Simulation summary

crystal	space group	system	theory	remark	result	experimental value
MgLu3Rh3Cu2	Amm2, No. 38	(001) biaxial strain, ε = -0.8%	r²SCAN	-	lattice constant a 3.892 angstrom; unit-cell parameter b 11.73 angstrom; lattice parameter c 7.006 angstrom; density 10.22 g cm⁻³; average nearest-neighbor distance 2.651 angstrom; minimum first-shell distance around Rh 2.552 angstrom	-
silicon (Si)	C2/m, No. 12	(010) biaxial strain, ε = +3.6%	HSE06	-	lattice constant a 14.34 angstrom; unit-cell parameter b 3.790 angstrom; lattice parameter c 6.558 angstrom; density 2.108 g cm⁻³; average nearest-neighbor distance 2.377 angstrom; minimum first-shell distance around Si 2.346 angstrom	unstrained Si (Fd-3m): density = 2329 kg/m³ (293 K)
Ta2Mo5	I4/mmm	-	LDA	-	V/N 16 Å3/atom	-
Au3TeSe3Br	R3m, No. 160	-	PET-OMat-S (machine-learned potential)	-	shear modulus (VRH average) 7.92 GPa; VRH Young's modulus 20.36 GPa; elastic stiffness constant C11 63.37 GPa; elastic stiffness constant C12 26.46 GPa; elastic stiffness constant C13 9.07 GPa; elastic stiffness constant C33 6.88 GPa	-
FeSn5	I4/mcm, No. 140	-	r²SCAN	-	bulk modulus B 57 GPa	-
Sn3Te4	R-3m, No. 166	(0001) biaxial strain, ε = +1.5%	rVV10	-	calculated electronic band gap 0.0 eV	-
Pt2In	Fm-3m, No. 225	at p = 15 GPa	rVV10	-	density of states N(E) averaged over approximately E_F ± 0.2 eV 0.297 states/eV per atom; mean Fermi velocity ⟨v_F⟩ 9.419 10⁵ m/s	-
VZnHgGa	I4/mmm, No. 139	-	PET-OMat-S (machine-learned potential)	-	bulk modulus B 106 GPa	-
InAl3AsSb3	R3m, No. 160	-	HSE06	-	calculated smallest valence-to-conduction band gap at the same k-point 1.032 eV	-
hexagonal Ge2Bi2Te5	P-3m1	-1.6% biaxial strain in the (0001) plane	LDA	-	strain energy 4.077 meV/atom; average in-plane stress (σ_xx + σ_yy)/2 (tensile > 0) -1.409 GPa	-
BiNbO4	Cmc21	-0.75% biaxial strain in the (001) plane	r²SCAN	-	hole conductivity effective mass (directional harmonic mean) 1.530 m_0; strain energy 1.432 meV/atom; average in-plane stress (σ_xx + σ_yy)/2 (tensile > 0) -1.914 GPa	-
C10H12N2O8S2	P-1, No. 2	at p = 1.5 GPa	r2SCAN+D3(BJ)	-	lattice constant a 6.745 angstrom; unit-cell parameter b 6.542 angstrom; lattice parameter c 7.726 angstrom; density 1.830 g cm⁻³; average nearest-neighbor distance 1.183 angstrom; minimum first-shell distance around H 1.036 angstrom	-
TiFe2Al	P4/mmm, No. 123	(100) biaxial strain, ε = -1.5%	PBEsol	-	net magnetic moment μ 0.1 μB per atom	unstrained TiFe2Al (phase not stated): saturation moment per atom = 0.0275 μB (4.2 K)
C4H20B4I2N2O6	P-1, No. 2	at p = 3 GPa	MS1	-	calculated electronic band gap 3.5 eV	-
selenium dioxide (SeO2)	P2_12_12_1, No. 19	under +3.6% shear between [100] and [001]	r2SCAN+D3(BJ)	doubtful	hole conductivity effective mass (directional harmonic mean) 4.216 m_0	-
BaSrZn2	R3m	-	PBEsol	-	elastic stiffness constant C13 9.69 GPa; elastic stiffness constant C33 18.20 GPa; elastic stiffness constant C44 4.50 GPa; VRH Poisson's ratio 0.301; polycrystalline longitudinal sound velocity 2.543 km s⁻¹; transverse wave speed c_T in a polycrystalline solid 1.356 km s⁻¹	-